When an isolated system of one neutral calcium atom and one neutral titanium atom (lowest electronic state found, head-on collision, vs. center-of-mass energy) is calculated with scalar-relativistic CCSD(T) (remark: not checked against measurements), the internuclear separation at closest approach for E = 10 eV is 1.547 Å, the internuclear separation at closest approach for E = 30 eV is 1.255 Å, the internuclear separation at closest approach for E = 100 eV is 0.949 Å, the internuclear separation at closest approach for E = 300 eV is 0.713 Å, the internuclear separation at closest approach for E = 1000 eV is 0.4831 Å and the internuclear separation at closest approach for E = 3000 eV is 0.3208 Å. When a primary knock-on oxygen atom in alumina (corundum structure, PKA coordinated by 4 Al, 190-atom supercell at 0 K, recoil direction [-0.2 -0.8 1 -0.17], 61° from the direction to a bonded neighbor, impact parameter 0.9 Å with the Al atom 3.1 Å ahead, single trajectory, PKA energy 24.8 eV) is calculated with r²SCAN molecular dynamics, the recoil atom displacement after 2.62 fs is 0.45 Å, the recoil atom displacement after 3.97 fs is 0.67 Å, the recoil atom displacement after 6.12 fs is 1.00 Å, the recoil atom displacement after 8.5 fs is 1.33 Å, the recoil atom displacement after 12.48 fs is 1.76 Å and the recoil atom displacement after 18.43 fs is 2.15 Å. When gaseous IrCl3Br⁺ (singlet, cation of: bromotrichloroiridium) is calculated with PBE0-D3(BJ)//ωB97X-D3(BJ), the ΔE<sub>elec</sub>(triplet − singlet) is 0.39 eV. We ran r²SCAN on interstitial F in amorphous In-Ga oxide (In:Ga = 1:2) (Fermi level at the conduction band minimum, against ½F2) (remark: a learned potential made the glass; not checked against measurements) and found that its σ of the defect formation energy E^f over all sampled sites for q = -1 is 0.28 eV. We ran HISS + transition-state theory with a kT/h prefactor on an N vacancy near the interface of Si3N4 on the polar faces of Al0.25Ga0.75N (1.4 Å into the Al0.25Ga0.75N from interface 1, the metal face, (0001), of Al0.25Ga0.75N against Si3N4, total charge +1, reaction: the N vacancy + H2 → 2 H on its cations) (remark: one path at one site in one model; not checked against measurements) and found that its log10 k_−1 (k_−1 in s⁻¹, reverse step, ZPE-corrected) at 125 °C is -14.5 and its log10 k_−1 (k_−1 in s⁻¹, reverse step, ZPE-corrected) at 400 °C is -3.1. We ran r²SCAN on an O atom (bonded to 1 Ga and 3 Zn; 3.27 Å from the defect) at an O vacancy holding one H (charge +1; as H on metal; the missing O was bonded to 4 Zn; nearest metals Zn at 1.8 Å, Zn at 2.0 Å, Zn at 2.5 Å, Zn at 3.0 Å and Ga at 3.0 Å) in amorphous ternary oxide containing gallium and zinc in a mole ratio of 1 to 2 (remark: such values missed their lab check; a learned potential made the glass) and found that its ¹⁷O quadrupolar coupling constant C_Q is 2.98 MHz and its η<sub>Q</sub> is 0.79. When the reaction O-SiMe2(NMe2)* → O-SiHMe2* + MeN=CH2 (β-hydride elimination; following O-H* + SiMe2(NMe2)2 → O-SiMe2(NMe2)* + HNMe2; the grafted Si is bonded to one O of the surface) on α-cristobalite SiO<sub>2</sub>(101) surface with a single-silanol density of 4.9 nm⁻² (1.63 nm² simulation cell) is calculated with ωB97M-V//r²SCAN+rVV10 (remark: not checked against measurements), the activation energy E<sub>a</sub> is 3.72 eV and the activation energy of the reverse reaction starting from the adsorbed products is 1.64 eV. When the recoil ejection of NH4 from the surface of rearranged form of amorphous Si3N4 with NH2 and NH, then modified (added HCl: 5.2 per nm²) (kick along the outward normal to the group NH4 as a whole, which has no covalent bonds to the surface and whose N lies 1.01 Å below the highest atom, 1.16 nm² cell at 0 K, one trajectory after a recoil of 5.975 eV) is calculated with r²SCAN molecular dynamics (remark: a learned potential made the glass), the increase in potential energy at t = 6.73 fs is 0.19 eV, the increase in potential energy at t = 13.57 fs is 0.65 eV, the increase in potential energy at t = 20.3 fs is 1.15 eV, the increase in potential energy at t = 26.74 fs is 1.61 eV, the increase in potential energy at t = 34.7 fs is 2.09 eV and the increase in potential energy at t = 42.68 fs is 2.50 eV. We ran r²SCAN on r²SCAN+rVV10 geometries on a surface O atom (bonded to Zn, and to Zr of the adsorbate; 0.5 Å above the adsorbate-free surface's top heavy atom) beside the adsorbed product of the step O-H* + ZrCl4 → O-ZrCl3* + HCl on hydroxylated (0001) surface of wurtzite ZnO with 5.6 bridging OH groups per nm² (coverage = 0.92/nm2) (remark: the slab has an unscreened polarization field; the product may have lower forms) and found that its initial-state Bader charge of O (no core hole) is -1.16 e and its final-state partial charge on O from Bader analysis, including the charge of the core hole is -0.72 e. We ran ωB97X-D3(BJ) on gaseous n-C3F7⁻ (singlet, anion of: heptafluoropropyl radical) and found that its zero-point vibrational energy is 0.945 eV. When the dissociation of RhF<sub>2</sub>Cl⁻ into RhFCl⁻ and F in the gas phase is calculated with ωB97M-V//ωB97X-D3(BJ) (remark: not checked against measurements; a ground state's spin is unsure), the dissociation energy at 0 K is 3.65 eV. We ran RPBE on edge dislocations with b = 1/2⟨111⟩ in iron (space group Im-3m) (Burgers vector b = 1/2⟨111⟩, line direction ξ = ⟨112⟩, glide on (110), dipole supercell, d<sub>core</sub>–core = 22 Å) (remark: not checked against measurements) and found that its lower bound of the signed atomic volume change (Voronoi, vs. bulk) at the core is -4.0 %, its maximum change in atomic Voronoi volume relative to bulk at the dislocation core is 16.0 % and its distance over which the edge component of the slip rises from 25% to 75% of its total is 5.6 Å. When Mo<sub>Nb</sub> in trigonal lithium niobate (μ<sub>i</sub> = μ<sub>i</sub>(pure element) for every species) is calculated with rev-vdW-DF2 with HSE06 band edges (remark: not checked against measurements), the defect formation energy at mid-gap is 2.04 eV and the preferred defect charge q with the electron chemical potential at mid-gap is 1 e. We ran r²SCAN-D4/SMD//B3LYP-D4 with no outer waters on the aqueous conversion of [Sn(H3SiO4)(H2O)4]⁺ (roughly square pyramidal, singlet, ligand bound by 1 O, protonated at O ×3) to [Sn(H3SiO4)(H2O)2]⁺ (trigonal pyramidal, singlet, ligand bound by 1 O, protonated at O ×3) (balanced by liquid water; ligand, in any protonation state: silicate) (remark: not checked against measurements) and found that its change in standard Gibbs free energy at 25 °C is -6.8 kJ/mol. We ran r²SCAN+rVV10 on TaCl<sub>5</sub> on p(2×2)-O/Ir(111), 0.25 ML O in fcc hollows (molecular adsorption, coverage 0.98 nm⁻²) (remark: at best metastable, as a reacted form is lower in r2SCAN+rVV10; a bond of the surface opens) and found that its surface deformation energy is 1.99 eV, its energy cost of distorting the adsorbate from its free geometry to its adsorbed geometry is 2.42 eV, its interaction term of the adsorption energy, with adsorbate and surface in their deformed geometries is -7.26 eV, its change in nonlocal dispersion energy on adsorption is -0.72 eV, its change in zero-point energy upon adsorption is 0.02 eV and its highest-frequency harmonic mode of the adsorbate is 394 cm^-1. We ran one-shot HSE06 on r²SCAN+rVV10 orbitals and geometries on a free-standing (-201) nanosheet of β-Ga<sub>2</sub>O<sub>3</sub> (C2/m) containing 6 layers of cations (indexing cell 12.2 × 3.0 × 5.8 Å, surface cell 2×1, H<sub>2</sub>O coverage per face: 6 per 45 Å²) (remark: the same calculation in r2SCAN+rVV10 missed its lab check) and found that its surface formation energy (mean of both faces, relative to the crystal and free H2O at 0 K) is -1.01 J/m^2 and its E<sub>ads</sub> per H<sub>2</sub>O on the clean slab (negative if exothermic) is -0.911 eV.